First-principles data

ωB97M-V/SMD//B3LYP-D4 run on breaking of the Y-O bond in a cluster model of Y2O3, YF2(H2O)-OY(OH)2(H2O), by aqueous H2O2 along a pathway that preserves the latter's O-O bond, 3 extra explicit H2O, [etchant] = 1 M, incoming ligand coordinates to the metal first (remark: this method missed its lab check; includes the metal's uptake of water; the metal may hold too few waters; forms with a further bridge, which can be much lower, were left out) finished: electronic energy of TS1 (Y–O bond formation) relative to the isolated reactants = -146.2 kJ/mol, electronic energy of the first intermediate (bond intact, new non-water ligand on the metal) relative to the separated reactants = -156.4 kJ/mol, second-step (H transfer) transition-state electronic energy relative to the reactants at infinite separation = -150.8 kJ/mol, electronic energy, with respect to the isolated reactants, of the second intermediate with the bond unbroken and a new group other than H2O bound to the metal centre = -162.2 kJ/mol, electronic energy of the third transition state (hydrogen transfer) with respect to the separated reactants = -159.1 kJ/mol
ωB97M-V/SMD//B3LYP-D4 run on aqueous cleavage of the Hf-O bond of Hf(OH)3-OTi(OH)3 (a cluster model of doped or mixed HfO2) by F⁻, 3 extra explicit H2O, [etchant] = 1 M, incoming ligand coordinates to the metal first (remark: this method missed its lab check; includes the metal's uptake of water; the metal may hold too few waters; forms with a further bridge, which can be much lower, were left out) finished: electronic energy of TS1 (Hf–F bond formation) relative to the isolated reactants = -116.0 kJ/mol, electronic energy of the intermediate (bond intact, new non-water ligand on the metal) relative to separated reactants = -169.3 kJ/mol, ΔE(TS2, Hf–O cleavage) relative to separated reactants = -112.5 kJ/mol
ωB97M-V/SMD//B3LYP-D4 run on aqueous-phase W–O bond scission in the WO3 cluster model WO2(OH)-OWO2OH by CH3COOH, 3 extra explicit H2O, [etchant] = 1 M, incoming ligand coordinates to the metal first (remark: this method missed its lab check; includes the metal's uptake of water; the metal may hold too few waters; forms with a further bridge, which can be much lower, were left out) finished: electronic energy of TS1 (W–O bond formation) relative to the isolated reactants = -104.6 kJ/mol, electronic energy of the first intermediate (bond intact, new non-water ligand on the metal) relative to the separated reactants = -128.3 kJ/mol, second-step (H transfer) transition-state electronic energy relative to the reactants at infinite separation = -100.9 kJ/mol, electronic energy, with respect to the isolated reactants, of the second intermediate with the bond unbroken and a new group other than H2O bound to the metal centre = -106.3 kJ/mol, electronic energy ΔE of the third TS (rupture of the W–O bond) measured from the isolated reactants = -77.1 kJ/mol
ωB97M-V/SMD//B3LYP-D4 run on the aqueous cleavage of the Hf-O bond of Hf(OH)3-OSi(OH)3 (a cluster model of a silicate of Hf) by HF, 3 further explicit waters, etchant at 1 mol/L, a path on which the metal first binds the new group (remark: this method missed its lab check; includes the metal's uptake of water; the metal may hold too few waters; forms with a further bridge, which can be much lower, were left out) finished: electronic energy of TS1 (Hf–F bond formation) relative to the isolated reactants = -113.7 kJ/mol
ωB97M-V/SMD//B3LYP-D4 run on cleavage of the Ge–Si bond by aqueous NH2O⁻ in the GeH3-SiH3 cluster model of SiGe, direct reaction in 1 M etchant without forming an adduct, 3 extra explicit solvent waters (remark: this method missed its lab check; no saddle was found, so a constrained structure stands in for it) finished: electronic energy of transition state 1 (Ge–Si → Ge–O exchange) vs. separated reactants = 58.0 kJ/mol